Computed values

HSE06 run on wurtzite GaN (P6₃mc, hexagonal), complex of Li replacing Ga and Sc replacing Ga, charge -1, spin 1/2, about C1 symmetry, nucleus: N with 3 Ga at 1.94 to 1.95 Å and 1 Li at 2.36 Å, with the most spin finished: isotropic hyperfine parameter A_iso of ¹⁴N = 29.1 MHz, ¹⁴N dipolar HFCC A_dip (A∥ = A_iso + 2A_dip) = 36.5 MHz, ¹⁴N NQCC = 4.34 MHz, η = 0.03, ∫(ρ↑ − ρ↓) dV over the atom's Voronoi cell = 0.788 electrons, net s-electron spin within the atom's projector augmented-wave sphere = 0.020 electrons
PBEsol on HSE06 geometries run on BN (F-43m, cubic), complex of Mg replacing B and Mg replacing B, charge 0, spin 1, about C2v symmetry, nucleus: N with 4 B at 1.53 to 1.58 Å, 4.83 Å from the atom with the most spin, mean of 2 alike (remark: probably depends on the cell's size; a mean over unlike nuclei or directions) finished: isotropic hyperfine parameter A_iso of ¹⁴N = 1.37 MHz, ¹⁴N dipolar HFCC A_dip (A∥ = A_iso + 2A_dip) = 1.40 MHz, ¹⁴N NQCC = 0.34 MHz, ∫(ρ↑ − ρ↓) dV over the atom's Voronoi cell = 0.047 electrons
PBEsol on HSE06 geometries run on alpha-Al₂O₃, complex of N replacing O and Cu in an interstitial position, charge +2, spin 1, about C1 symmetry, nucleus: N with 4 Al at 1.90 to 2.03 Å and 1 Cu at 1.94 Å, part of the defect, 1.94 Å from the atom with the most spin finished: isotropic hyperfine parameter A_iso of ¹⁴N = 4.88 MHz, ¹⁴N dipolar HFCC A_dip (A∥ = A_iso + 2A_dip) = 9.36 MHz, ¹⁴N NQCC = 3.42 MHz, ∫(ρ↑ − ρ↓) dV over the atom's Voronoi cell = 0.360 electrons
r2SCAN on HSE06 geometries run on wurtzite AlN, Hf replacing Al, charge 0, spin 1/2, about Cs symmetry, nucleus: N with 3 Al at 1.87 to 1.90 Å and 1 Hf at 2.12 Å, 2.12 Å from the atom with the most spin (remark: in a test radical the isotropic part was over 25% off the all-electron value) finished: isotropic hyperfine parameter A_iso of ¹⁴N = 16.9 MHz, ¹⁴N dipolar HFCC A_dip (A∥ = A_iso + 2A_dip) = 1.44 MHz
HSE06 run on Si2N2O (Cmc21), B on Si's site next to N on O's site, charge -1, spin 1/2, about C1 symmetry, nucleus: N with 1 B at 1.51 Å and 1 Si at 1.69 Å, part of the defect and with the most spin finished: isotropic hyperfine parameter A_iso of ¹⁴N = 28.4 MHz, ¹⁴N dipolar HFCC A_dip (A∥ = A_iso + 2A_dip) = 38.7 MHz, ¹⁴N NQCC = 5.30 MHz, η = 0.68, ∫(ρ↑ − ρ↓) dV over the atom's Voronoi cell = 0.834 electrons, net s-electron spin within the atom's projector augmented-wave sphere = 0.021 electrons
r2SCAN on HSE06 geometries run on alpha-quartz SiO₂ (P3₂21, trigonal), complex of N replacing O and Zr replacing Si, charge +2, spin 1/2, about C1 symmetry, nucleus: N with 1 O at 1.32 Å, 1 Si at 1.79 Å and 1 Zr at 2.17 Å, part of the defect and with the most spin (remark: in a test radical the isotropic part was over 25% off the all-electron value) finished: isotropic hyperfine parameter A_iso of ¹⁴N = 46.5 MHz, ¹⁴N dipolar HFCC A_dip (A∥ = A_iso + 2A_dip) = 32.0 MHz
DD-PBE0 on HSE06 geometries run on HfO₂ (Pca2₁, orthorhombic), complex of N replacing O and N replacing O, charge +3, spin 1/2, on the O site with 3 Hf at a mean 2.10 Å and the O site with 4 Hf at a mean 2.18 Å, about C1 symmetry, nucleus: N with 1 N at 1.17 Å and 2 Hf at 2.21 to 2.24 Å, part of the defect, 1.17 Å from the atom with the most spin (remark: the electron may be partly the host's own) finished: isotropic hyperfine parameter A_iso of ¹⁴N = -0.53 MHz, ¹⁴N dipolar HFCC A_dip (A∥ = A_iso + 2A_dip) = 18.8 MHz, ¹⁴N NQCC = 4.61 MHz, ∫(ρ↑ − ρ↓) dV over the atom's Voronoi cell = 0.314 electrons
DD-PBE0 on HSE06 geometries run on β-Si₃N₄, complex of a Si-on-N antisite defect and a Si-on-N antisite defect, charge +1, spin 1/2, on the N site with 3 Si at a mean 1.73 Å and the N site with 3 Si at a mean 1.73 Å, about C3 symmetry, nucleus: N with 3 Si at 1.71 to 1.73 Å, 5.42 Å from the atom with the most spin, mean of 3 alike (remark: this charge is never the stable one) finished: isotropic hyperfine parameter A_iso of ¹⁴N = 0.56 MHz, ¹⁴N dipolar HFCC A_dip (A∥ = A_iso + 2A_dip) = 0.14 MHz, ¹⁴N NQCC = -2.27 MHz, ∫(ρ↑ − ρ↓) dV over the atom's Voronoi cell = 0.002 electrons
HSE06 run on monoclinic ZrO₂ (P2₁/c, monoclinic), complex of N replacing O and N replacing O, charge +2, spin 1, on the O site with 3 Zr at a mean 2.09 Å and the O site with 3 Zr at a mean 2.09 Å, about C1 symmetry, nucleus: N with 1 N at 1.26 Å and 2 Zr at 2.23 to 2.28 Å, part of the defect and with the most spin (remark: the ground state is unsure) finished: isotropic hyperfine parameter A_iso of ¹⁴N = 12.7 MHz, ¹⁴N dipolar HFCC A_dip (A∥ = A_iso + 2A_dip) = -11.2 MHz, ∫(ρ↑ − ρ↓) dV over the atom's Voronoi cell = 0.842 electrons, net s-electron spin within the atom's projector augmented-wave sphere = 0.019 electrons, atomic p spin population ρp (PAW sphere) = 0.533 electrons
HSE06 run on B1 MgO, complex of Ga replacing Mg and N replacing O, charge -1, spin 1/2, about C4v symmetry, nucleus: N with 1 Ga at 1.90 Å and 5 Mg at 2.08 to 2.10 Å, part of the defect, 1.9 Å from the atom with the most spin (remark: this charge is never the stable one) finished: isotropic hyperfine parameter A_iso of ¹⁴N = 27.5 MHz, ¹⁴N dipolar HFCC A_dip (A∥ = A_iso + 2A_dip) = 3.53 MHz, ¹⁴N NQCC = 1.46 MHz, η = 0.00, ∫(ρ↑ − ρ↓) dV over the atom's Voronoi cell = 0.066 electrons, net s-electron spin within the atom's projector augmented-wave sphere = 0.010 electrons
HSE06 run on hafnon (HfSiO₄), complex of Al replacing Si and N replacing O, charge +3, spin 1/2, about C1 symmetry, nucleus: N with 1 O at 1.16 Å, part of the defect and with the most spin finished: isotropic hyperfine parameter A_iso of ¹⁴N = 20.5 MHz, ¹⁴N dipolar HFCC A_dip (A∥ = A_iso + 2A_dip) = 42.3 MHz, ¹⁴N NQCC = 7.42 MHz, η = 0.35, ∫(ρ↑ − ρ↓) dV over the atom's Voronoi cell = 0.707 electrons, net s-electron spin within the atom's projector augmented-wave sphere = 0.015 electrons